Calculated properties

When grain-boundary diffusion of Cu along the Σ11 (113)[1-10] symmetric tilt boundary of fcc Rh is calculated with RPBE (remark: the same calculation in r2SCAN missed its lab check), the Q ∥ [1-10] (incl. any defect formation) is 2.22 eV, the Q ∥ [33-2] (incl. any defect formation) is 2.85 eV, the activation energy in the easiest direction minus the bulk value is -0.99 eV and the minimum Qgb plus segregation energy, relative to lattice diffusion is -1.11 eV.

We ran DFT (r2SCAN) on GaAs (F-43m) with Hg on 6.25% of the Ga sites (1.4×10²¹ cm⁻³) (periodic array of neutral dopants, at the undoped r2SCAN lattice, no spin-orbit coupling) (remark: not checked against measurements; the mass is rough, as the band is strongly mixed) and found that its doped-to-undoped band velocity ratio at the Fermi surface, corrected for supercell band folding is 0.97.

When an O vacancy with one H 2.1 Å away (charge 0; as H on metal; the missing O was bonded to 4 Zn; the metals nearest to the vacant site are Zn at 1.9 Å, Zn at 2.0 Å, Zn at 2.1 Å, Zn at 2.4 Å and Zn at 2.7 Å) in amorphous In-Zn oxide (In:Zn = 1:5) is calculated with hybrid DFT (HSE06) (remark: not checked against measurements; a learned potential made the glass; it may ionize in a larger cell), the relative energy referenced to the average of the two adjacent charge states (if positive, not stable at any Fermi level) is 1.07 eV.

We ran rev-vdW-DF2//r2SCAN+rVV10 on HfCp(NMe2)3 adsorbed on Si(100)-(2×1), with one NH2 and one H on each dimer, and every NH2 on the same side of the row (adsorbed as the whole molecule, 0.85 per square nanometre) (remark: not checked against measurements) and found that its electronic adsorption energy ΔE_ads, exothermic negative is -0.67 eV.

When an In atom (bonded to 5 O; to 6 O without the defect; 2.57 Å from the defect) at an O vacancy (charge 0; the missing O was bonded to 4 In; nearest metals In at 1.8 Å, In at 2.1 Å, In at 2.4 Å, In at 2.6 Å and In at 3.8 Å) in a-In–Ga–Zn–O with cation ratio In:Ga:Zn = 3:1:1 is calculated with DFT (r2SCAN) (remark: not checked against measurements; a learned potential made the glass; with the core hole its sign may differ), the In 1s binding energy shift without final-state effects, relative to the In average in the defect-free film is 0.27 eV and the initial-state In 1s core-level binding energy shift relative to the same atom in the defect-free structure is 0.33 eV.

When gaseous ReOBr (name: bromooxorhenium) is calculated with G0W0@ωB97X-D3(BJ)//ωB97X-D3(BJ) (remark: not checked against measurements), the binding energy of the occupied level numbered 7 from the HOMO, degenerate sets counted once is 11.9 eV, the binding energy of the occupied level numbered 8 from the HOMO, degenerate sets counted once is 12.6 eV, the binding energy of the occupied level numbered 9 from the HOMO, degenerate sets counted once is 13.0 eV, the binding energy of the occupied level numbered 10 from the HOMO, degenerate sets counted once is 14.1 eV, the binding energy of the occupied level numbered 11 from the HOMO, degenerate sets counted once is 14.6 eV and the binding energy of the occupied level numbered 12 from the HOMO, degenerate sets counted once is 15.1 eV.

We ran r2SCAN on HSE06 geometries on a defect pair of a fluorine-for-oxygen substitution and a nitrogen-for-oxygen substitution (F_O–N_O) in A-type lanthanum sesquioxide (charge -1, spin 1/2, on the O site with 6 La at a mean 2.73 Å and the O site with 4 La at a mean 2.39 Å, about Cs symmetry, nucleus: F with 6 La at 2.73 to 2.87 Å and 5 O at 3.02 to 3.10 Å, part of the defect, 5.04 Å from the atom with the most spin) (remark: this charge is never the stable one; the defect's images may have set the spin's place) and found that its net spin within the atom's Voronoi cell is 0.013 electrons.

When atomic H adsorbed on Ru/Si-terminated CsCl-type RuSi(110) precovered with 10.3 H per nm² (0.97 nm² surface supercell) is calculated with rev-vdW-DF2 (remark: an adsorbed state may be short-lived), the smallest bond length between H of the adsorbate and Ru of the surface is 1.64 angstrom.

We ran r2SCAN ΔSCF on HSE06 geometries on an N atom (bonded to 3 Si at 1.70 to 1.74 Å; 2.4 Å from the defect's centre; 2.1 Å into the amorphous Si4O5N2 from the interface) at a Si dangling bond (backed by two N and one O) with added Cl (charge 0; 2.3 Å into the amorphous Si4O5N2 from the interface) in a stack of Si4O5N2 on Si(001) (remark: atoms' shifts narrowly missed their lab check; one small model of the interface) and found that its N 1s core-level shift with respect to the mean binding energy in the interior of a-Si4O5N2 without the defect is -0.20 eV.

We ran r2SCAN on HSE06 geometries on a defect pair of a vanadium-for-silicon substitution and fluorine at an interstitial site in 4H-carborundum (4H polytype, charge +1, spin 1/2, on the quasi-cubic site of Si, about C1 symmetry, nucleus: V with 1 F at 1.85 Å, 4 C at 1.91 to 2.14 Å and 3 Si at 2.52 to 2.57 Å, part of the defect and with the most spin) (remark: transition-metal guests' couplings missed their lab check; the orbital term is left out, and may be large) and found that its isotropic hyperfine constant a_iso of vanadium-51 is -55.2 MHz and its ⁵¹V anisotropic hyperfine coupling constant b (A∥ = A_iso + 2b) is -77.4 MHz.

When a Zn atom (neighbours O at 1.82, 1.90 and 1.92 Å; nearest metal In at 3.01 Å; 2.4 Å from the defect) at an O vacancy (charge +2; the missing O was bonded to 2 In and 1 Zn; nearest metals In at 2.3 Å, Zn at 2.4 Å, In at 2.6 Å, Zn at 2.9 Å and In at 3.1 Å) in a-In–Ga–Zn–O with cation ratio In:Ga:Zn = 4:1:1 is calculated with LAK ΔSCF on r2SCAN geometries (remark: not checked against measurements; a learned potential made the glass; without the cell's charged background, about 0.2 eV higher per unit of positive charge), the XPS chemical shift ΔEb of the Zn 2p level relative to its mean in the defect-free film is 0.56 eV.

We ran r2SCAN + transition-state theory on interstitial H in amorphous In-Ga-Sn-Zn oxide (In:Ga:Sn:Zn = 2:1:1:2) (145-atom sample no. 5) (remark: a learned potential made the glass; the activation energy is too high, to judge by measurements on In-Ga-Zn oxides) and found that its log10 of the defect diffusion coefficient in cm²/s for charge state +1 at 100 °C is -16.8, its log10 of the defect diffusion coefficient in cm²/s for charge state +1 at 200 °C is -13.6, its log10 of the defect diffusion coefficient in cm²/s for charge state +1 at 300 °C is -11.5 and its log10 of the defect diffusion coefficient in cm²/s for charge state +1 at 400 °C is -10.1.

We ran r2SCAN+rVV10//rev-vdW-DF2 on CH2CHCH2(ads) → CH2CHCH(ads) + H(ads) on Al-terminated Ni2Al3(10-11) (remark: the same calculation in rev-vdW-DF2 missed its lab check) and found that its energy barrier for the surface reaction from the adsorbed initial state is 1.40 eV.

When a defect pair of a hafnium-for-aluminum substitution and a lanthanum-for-aluminum substitution (Hf_Al–La_Al) in α-aluminum(III) oxide (No. 167) (charge +1, atom: O with 2 Al at 1.86 to 1.87 Å, 1 Hf at 2.07 Å and 1 La at 2.55 Å, 2.1 Å from the defect) is calculated with PBEsol ΔSCF on r2SCAN geometries (remark: such values missed their lab check), the O 1s binding energy shift with respect to the pristine bulk is 0.00 eV.

When C11b MoSi2 with Mn substituted on Mo sites at the (103)[010] symmetric tilt grain boundary (A = 0.99 nm² per solute) is calculated with DFT-PBEsol (remark: not checked against measurements), the Rice-Wang change in work of separation per solute atom, solute at its most stable site on either fracture surface (negative if embrittling) is -0.66 eV.

When a defect pair of a beryllium-for-indium substitution and an oxygen-for-phosphorus substitution (Be_In–O_P) in indium monophosphide (charge +2, Cs symmetry, local vibrational mode: the 3rd highest of 8 found about its light atoms, an asymmetric P-Be-P stretch) is calculated with RPBE at r2SCAN's lattice, the vibrational wavenumber in the harmonic approximation using a cell with 64 sites and a single k point is 599 1/cm.

When N on As's site in zinc-blende GaAs (F-43m) (neutral) is calculated with r2SCAN + T-matrix (remark: not checked against measurements), the lowest resonant phonon-scattering frequency, sharp or broad, from the scattering phase shifts is 3.5 THz.

We ran HSE06 on r2SCAN geometries on an O atom (bonded to 2 In and 1 Ga; 3.84 Å from the defect) at interstitial H (charge +1; as a hydroxyl; nearest metals Ga at 2.6 Å, In at 2.7 Å, In at 2.7 Å, Ga at 3.0 Å and Zn at 3.4 Å) in amorphous InGaZnO4 (remark: such values missed their lab check; a learned potential made the glass; includes a lasting rearrangement of the glass) and found that its ¹⁷O C_Q is 5.44 MHz.

When Ag at the Σ7(321)[-111] symmetric tilt GB in fcc Ir (segregant areal density 1.21 nm^-2) is calculated with DFT (r2SCAN) (remark: this method missed its lab check), the solute segregation energy from its most stable site in bulk Ir to the most favourable segregation site (negative for exothermic segregation) is -0.41 eV.

When t-PbZr0.5Ti0.5O3(001) (space group P4mm) between VN(001) electrodes in short circuit (17 cation planes thick, ending in (Zr,Ti)O2, ordered alloy, rock-salt VN strained to fit the film, abrupt single-domain model) is calculated with PBEsol with a finer k-mesh on r2SCAN+rVV10 geometries (remark: the same calculation in r2SCAN+rVV10 missed its lab check; sensitive to spin; carriers spilled into the film in r2SCAN+rVV10, so barriers and fields reflect a pinned band edge, not the interface; includes any change in the interface's bonding), the ΔΦB for electrons (P away from electrode − P toward electrode) is 0.60 eV.

We ran PBEsol on HSE06 geometries on a defect pair of a nitrogen-for-oxygen substitution and a sulfur-for-oxygen substitution (N_O–S_O) in beta-gallium sesquioxide (charge 0, spin 1/2, on the O site with 3 Ga at a mean 1.91 Å and the O site with 3 Ga at a mean 1.87 Å, about C1 symmetry, nucleus: N with 3 Ga at 1.86 to 1.94 Å, part of the defect and with the most spin) (remark: this charge is never the stable one) and found that its a_iso(¹⁴N) is 24.5 MHz, its nitrogen-14 anisotropic hyperfine parameter (A∥ − a)/2 is 36.1 MHz, its quadrupolar coupling constant CQ for nitrogen-14 is 3.28 MHz and its net spin within the atom's Voronoi cell is 0.768 electrons.

We ran TASK on interstitial H near the interface of amorphous Al2O3 on ZnO(11-20) (1.9 Å into the amorphous Al2O3 from interface 1, bonded to 1 O at charge +1, bonded to 1 Al at charge -1) (remark: one site in one model; the same calculation in HSE06 missed its lab check) and found that its effective U for charge state 0 is -4.04 eV.

When ruthenium at an interstitial site (Ru_i) in BiSbTe3 (No. 10) (ordered alloy) is calculated with r2SCAN+rVV10 with HSE06 band edges (remark: an unsure finite-size correction; a lower state may be missing; this method missed its lab check on levels), the ZPL of the conduction-band-to-defect transition (initial charge state -1) is 0.30 eV, the relaxation energy for electron capture in charge state -1 is 0.10 eV and the FWHM at 300 K of the luminescence from electron capture by a centre of charge -1 is 0.17 eV.

We ran HSE06 on r2SCAN geometries on an In atom (bonded to 5 O; 3.56 Å from the defect) at an O vacancy with two H 3.6 and 3.9 Å away (charge +2; as one H on metal and a hydroxyl; the missing O was bonded to 1 In and 3 Zn; the metals nearest to the vacant site are Zn at 1.7 Å, Zn at 2.2 Å, Zn at 2.2 Å, In at 2.5 Å and Zn at 3.0 Å) in a-In–Ga–Zn–O with cation ratio In:Ga:Zn = 2:1:3 (remark: such values missed their lab check, which had only other elements; a learned potential made the glass) and found that its quadrupole coupling constant C_Q of ¹¹⁵In is 191 MHz.

When the gas-phase dissociative electron attachment e⁻ + Sc(NHMe)3 → Sc(NHMe)2 + NHMe⁻ is calculated with PBE0-D3(BJ)//ωB97X-D3(BJ) (remark: not checked against measurements), the minimum energy thermochemically required for the reaction at 0 K is 3.57 eV.

We ran hybrid DFT (HSE06) on V_O–H complex near the a-Al2O3/a-SiO2 interface (d_int = 0.5 Å (in a-SiO2, from interface #1)) (remark: one site in one model; an unsure charge correction; not checked against measurements) and found that its Eb (positive if bound) vs. interstitial H 4.3 Å into amorphous SiO2, EF at mid-gap of amorphous Al2O3 is 1.19 eV.

When Ni interstitial in amorphous SiBCN with an H content of 8% (in charge state 0, mean value across supercells) is calculated with HSE06 on r2SCAN geometries (remark: not checked against measurements; the glass is a bond-switching model; the guest binds to a flaw of the glass in some cells; a lower path may be missing), the barrier to diffuse 10 Å from its lowest-energy site is 2.86 eV.

We ran DFT (r2SCAN) on an O atom (of a hydroxyl; neighbours Ga at 1.98 Å (which has 5 O), In at 2.03 Å (4 O); H at 0.990 Å; 0.99 Å from the defect) at interstitial H (charge +1; as a hydroxyl; nearest metals In at 2.4 Å, Ga at 2.4 Å, Ga at 2.5 Å, In at 2.6 Å and In at 3.8 Å) in amorphous In-Ga oxide (In:Ga = 1:1) (remark: not checked against measurements; a learned potential made the glass; without the cell's charged background, about 0.2 eV higher per unit of positive charge; with the core hole its sign may differ) and found that its O 1s binding energy shift without final-state effects, relative to the O average in the defect-free film is 0.98 eV and its initial-state O 1s core-level binding energy shift relative to the same atom in the defect-free structure is 0.83 eV.

We ran PBEsol on HSE06 geometries on an O vacancy (charge 0; 0.7 Å into the amorphous SiO2 from the interface at the Ga face (0001) of GaN; nearest its centre are Si at 1.7 Å, Ga at 1.8 Å and O at 2.3 Å) in a stack of GaN/SiO2 heterostructure formed on the polar surfaces of GaN (remark: atoms' shifts narrowly missed their lab check; one small model of the interface) and found that its defect-induced initial-state Si 2p core-level shift for one atom 1.7 Å from the defect center is -0.14 eV, its defect-induced initial-state Ga 2p core-level shift for one atom 1.8 Å from the defect center is -0.50 eV, its defect-induced initial-state O 1s core-level shift for one atom 2.3 Å from the defect center is 0.13 eV, its defect-induced initial-state N 1s core-level shift for one atom 2.4 Å from the defect center is 0.32 eV, its defect-induced initial-state Ga 2p core-level shift for one atom 2.5 Å from the defect center is 0.34 eV and its defect-induced initial-state O 1s core-level shift for one atom 2.7 Å from the defect center is 0.05 eV.

We ran hybrid DFT (HSE06) on an O atom (bonded to 3 Al at 1.73 to 1.86 Å; 2.7 Å from the defect's centre; 4.4 Å into the amorphous Al2O3 from the interface) at an O vacancy with added H (charge +3; 2.6 Å into the amorphous Al2O3 from the interface) in a stack of Al2O3 on InGaZn4O7 (both amorphous) (remark: one small model of the interface; includes a wider rearrangement of the stack; atoms move off their sites; the passivant doesn't stay bonded at the defect) and found that its ground-state IAO charge of O is -0.90 e.

When Al impurity in nickel disilicide (No. 225) (Δμi ≤ 0 and vacancy E_f ≥ 0 as the only bounds on the rich limits, no limits from other compounds) is calculated with optB86b-vdW on r2SCAN geometries (remark: not checked against measurements), the Q_int (equilibrium, Ni-rich, from the most stable site) is 5.69 eV and the Q_int (equilibrium, Si-rich, from the most stable site) is 5.19 eV.

We ran r2SCAN with semicore states on an O atom (bonded to 2 In and 1 Ga at 1.81 to 2.08 Å) in amorphous In-Ga oxide (In:Ga = 1:2) (defect-free, quenched sample 3) (remark: such values missed their lab check; a learned potential made the glass) and found that its ¹⁷O C_Q is 5.54 MHz.